Ag2InSn (space group #123) was studied in PBE+SOC, where its calculated VBM–CBM gap equals 0.00 eV.
Within AM05, LiBeP (space group #129) is found to have a calculated VBM–CBM gap of 1.04 eV.